Simulation summary

formula; space group; system; functional; result
B₆C₃SeS₂; -; freestanding sheet; SevenNet-l3i5 (machine-learned potential); highest zone-centre vibration of the computed cell 875.7 cm⁻¹
AlGaSb₂; P4̄m2; -; SevenNet-l3i5 (machine-learned potential); "highest zone-centre vibration of the computed cell 269.9 cm⁻¹; energy of mixing from GaSb and AlSb in the F-43m structure 0.530 meV/atom"
Hf₂TaNb₂N₅; Imm2; -; SevenNet-0 (machine-learned potential); highest zone-centre vibration of the computed cell 489.8 cm⁻¹
brucite H₂MgO₂; -; -; PBE+D3(BJ); highest zone-centre vibration of the computed cell 3749 cm⁻¹
zinc-blende SiGe; F-43m; -; DFT (PBEsol); highest zone-centre vibration of the computed cell 406.3 cm⁻¹
rock-salt InN; -; -; DFT (PBEsol); highest zone-centre vibration of the computed cell 479.1 cm⁻¹
MoO3; P4/nmm; -; r2SCAN meta-GGA; highest zone-centre vibration of the computed cell 1003 cm⁻¹
BaSrCd₄P₄; C2/m; -; r2SCAN meta-GGA; "highest zone-centre vibration of the computed cell 283.7 cm⁻¹; energy of mixing from BaCd2P2 and SrCd2P2 in the P-3m1 structure 5.674 meV/atom"
HfMo₂Nb₂C₅; Imm2; -; PET-MAD-S 1.6 (machine-learned potential); highest zone-centre vibration of the computed cell 638.9 cm⁻¹
Cd₄Ca₄AsP₃Cl₄; P6̄m2; -; PET-OMat-S+D3(BJ) (machine-learned potential); "highest zone-centre vibration of the computed cell 271.9 cm⁻¹; energy of mixing from CdCaAsCl and CdCaPCl in the P-6m2 structure -0.035 meV/atom"
CdAsP; I2₁2₁2₁; -; DFT (PBEsol); "highest zone-centre vibration of the computed cell 363.9 cm⁻¹; energy of mixing from CdAs2 and CdP2 in the I4122 structure 21.95 meV/atom"
La2AlGaO6; R-3; -; DFT (PBE); "highest zone-centre vibration of the computed cell 698.5 cm⁻¹; energy of mixing from LaAlO3 and LaGaO3 in the R-3c structure 4.082 meV/atom; shear modulus (Hill average) 78.10 GPa; Young's modulus (Hill average) 203.3 GPa"
CsMgBr₃; P6₃/mmc; -; r2SCAN meta-GGA; highest zone-centre vibration of the computed cell 327.4 cm⁻¹
CsRb₃Cl₄; Pm3̄m; -; DFT (PBEsol); "highest zone-centre vibration of the computed cell 139.2 cm⁻¹; energy of mixing from CsCl and RbCl in the Fm-3m structure 9.209 meV/atom"
NaLiAg2Cl4; Pmm2; -; PET-MAD-S 1.6 (machine-learned potential); "highest zone-centre vibration of the computed cell 230.4 cm⁻¹; energy of mixing from NaAgCl2 and LiAgCl2 in the Pmmn structure 8.806 meV/atom"
Co4Cu5Si3; P-43m; -; MACE-MPA-0 (machine-learned potential); "highest zone-centre vibration of the computed cell 289.3 cm⁻¹; energy of mixing from CoSi2 and CoCu2 in the Fm-3m structure -62.30 meV/atom"